DFT results

PBEsol predicts that a (110) slab of tetragonal Au6CuIn2 intermetallic (No. 136) (12.5 Å thick film) has an average DOS within approximately ±0.2 eV of the Fermi level of 0.328 states/eV per atom. r2SCAN gives Mo6CoIr (Pm-3) a volume of 15 Å^3/atom. HSE06 gives Rh2PtCuAl8 (C222) an average DOS within approximately ±0.4 eV of the Fermi level of 0.328 states/eV per atom. r2SCAN+rVV10 predicts that hexagonal NiSn3 intermetallic (No. 176) (remark: doubtful: it includes the strain energy of another functional's geometry) has a ΔE_f of 0.0 eV per atom. PET-OMat-S (machine-learned potential) gives rhombohedral ordered In0.4Ga0.6P0.2Sb0.8 (No. 160) a K_0 of 42 GPa. mBEEF predicts that an ultrathin sheet of monoclinic ordered SnSe1.5Te0.5 (No. 6) (2 monolayers) has a computed smallest valence-to-conduction band gap at the same k-point of 0.321 eV. HSE06 predicts that Pb substituting for Ta in HfZrTaSi6 (P2) (1 in 4) has an average DOS within approximately ±0.4 eV of the Fermi level of 0.254 states/eV per atom. GW (G0W0@r2SCAN) predicts that chalcopyrite-ordered GaAs0.5Sb0.5 has a computed E_g of 1.2 eV. Experiment gives GaAs0.5Sb0.5 (alloy, F-43m) a band gap of 0.81 eV. HISS predicts that Sc4AsTe4 (I4/m) has an average DOS within approximately ±0.4 eV of the Fermi level of 0.319 states/eV per atom. PBEsol predicts that the Ge_Fe^{0} defect (site 1 of 3) in cubic Fe12CoGe3 (iron cobalt germanide) (No. 221) (32-atom supercell) has a mean radial displacement of the defect's first coordination shell (positive outward) of 0.022 angstrom and a maximum atomic displacement in the host lattice of 0.022 angstrom. r2SCAN gives the Hf_Ta defect in double perovskite strontium yttrium tantalate (1 of 4 replaced) a net μ_spin per cell of 1 μ_B and a highest spin magnetic moment among all atomic sites of 0.133 μ_B. HISS gives the Zn_In defect in inverse perovskite InSc3N (1 of 7 replaced) an average DOS within approximately ±0.4 eV of the Fermi level of 0.374 states/eV per atom.